compound, system, method, remark, result
O vacancy with added NH near the interface of SiO2 on the polar faces of 4H-SiC, "0.7 Å into the amorphous SiO2 from interface 2, the C face, (000-1), of 4H-SiC against SiO2", TASK, one site in one model; a metastable level in HSE06; its rebonding leaves an atom further out short of a bond; the same calculation in HSE06 missed its lab check, Fermi level above the 4H-SiC VBM at which charge states -1 and -2 have equal formation energy 2.65 eV
one Si atom replacing C in the vicinity of the Al2O3/4H-SiC(0001) interface, "0.5 Å into the 4H-SiC from interface 2, the C face, (000-1), of 4H-SiC against Al2O3, at a site bonded to 1 O + 3 Si", r²SCAN, one site in one model; not converged with the cell's size; the same calculation in HSE06 missed its lab check, Fermi level above the 4H-SiC VBM at which charge states +1 and 0 have equal formation energy 0.31 eV